KHI$_2$ [R-3m, rhombohedral]
functional: optPBE-vdW
harmonic mean of the directional hole effective masses: 0.947 m_0
elastic stiffness coefficient c$_{11}$: 7.94 GPa
elastic stiffness coefficient c$_{12}$: 7.01 GPa
elastic stiffness coefficient c$_{13}$: 9.11 GPa
elastic stiffness coefficient c$_{33}$: 22.61 GPa